DD-PBE0 on HSE06 geometries run on zinc(II) oxide (ZnO), K at the Zn position, charge 0, spin 1/2, about Cs symmetry, nucleus: Zn with 4 O at 1.93 to 2.04 Å, 2.04 Å from the atom with the most spin, mean of 2 alike finished: zinc-67 nuclear quadrupole coupling constant (NQCC) = 26.0 MHz, net unpaired spin inside the atomic Voronoi polyhedron = 0.001 electrons